crystal & symmetry & functional & height above the crystal of the lowest other structure found, in a learned potential at its own relaxed structures [meV per atom] \\
\hline
thorium uranium silicide ThUSi & P4/nmm, no. 129 & the learned potential PET-OMATPES & -26 \\